Calculated properties

CoGeTe (Pbca) by DFT (r2SCAN) => energy separation between the two highest valence bands 0.16 eV
TaTlSBr4 (C2) by r2SCAN+rVV10 => energy separation between the two highest valence bands 0.02 eV
AgCsTe (P-6m2) by r2SCAN+rVV10 => energy separation between the two highest valence bands 0.00 eV
Au2ZrTe3 (C2/m) by r2SCAN+rVV10 => energy separation between the two highest valence bands 0.09 eV
VTiAgO5 (C2/c) by DFT (r2SCAN) => energy separation between the two highest valence bands 0.10 eV
TbFrTe2 (R-3m) by r2SCAN+rVV10 => energy separation between the two highest valence bands 0.00 eV
ZnInF5·7H2O (P-1) by r2SCAN+rVV10 => energy separation between the two highest valence bands 0.00 eV
hexagonal terbium(III) hydroxide by DFT (r2SCAN) => energy separation between the two highest valence bands 0.66 eV
AcCN2I (P21/m) by DFT (r2SCAN) => energy separation between the two highest valence bands 0.21 eV
Rb2HgSe2O6 (R-3m) by DFT (r2SCAN) => energy separation between the two highest valence bands 0.00 eV
RbSbBrF3 (P-1) by DFT (r2SCAN) => energy separation between the two highest valence bands 0.11 eV
Bi3O4Cl (P4/mmm) by DFT (r2SCAN) => energy separation between the two highest valence bands 0.52 eV
SbPS4 (P21/m) by r2SCAN+rVV10 => energy separation between the two highest valence bands 0.00 eV
C5H9N3O2 (P21/c) by r2SCAN+rVV10 => energy separation between the two highest valence bands 0.00 eV
Pb2SeBr2 (R-3m) by r2SCAN+rVV10 => energy separation between the two highest valence bands 0.89 eV
CuAuAl2Te4 (I-4) by r2SCAN+rVV10 => energy separation between the two highest valence bands 0.01 eV